I/Ge(100), coverage 4.7 I nm⁻², adsorbed on the clean p(2×2) buckled-dimer reconstruction, reaction HI(g) → I(surface) + 1/2 H2(g), 1.28 nm² supercell
functional: rev-vdW-DF2//r2SCAN+rVV10
remark: r2SCAN+rVV10 missed its lab check on metals
average reaction energy from zero to this coverage: -1.41 eV

O-covered Rh(111) at a coverage of 1.3 O atoms/nm², starting from the clean surface, reaction O(g) → O(surface), 0.75 nm² supercell
functional: rev-vdW-DF2//r2SCAN+rVV10
remark: r2SCAN+rVV10 missed its lab check; its electronic state is in doubt; r2SCAN+rVV10's magnetism here may be an artefact
average reaction energy from zero to this coverage: -5.29 eV

GaN (10-10) slab with every top Ga bonded to one OH and every top N to one H, after swapping 6.1 OH/nm² for Cl, reaction OH(surface) + HCl(g) → Cl(surface) + H2O(g), 0.99 nm² supercell
functional: r2SCAN+rVV10
remark: not checked against measurements
average reaction energy from zero to this coverage: -0.43 eV
ΔEr averaged over the coverage interval starting at 4.1 nm⁻² and ending at this coverage: -0.30 eV

Cl-covered 4H-SiC(11-20) (bare starting surface, 1.9 Cl nm⁻²), reaction Cl(g) → Cl(surface), 1.07 nm² supercell
functional: r2SCAN+rVV10
remark: this method missed its lab check on metals
average reaction energy from zero to this coverage: -3.78 eV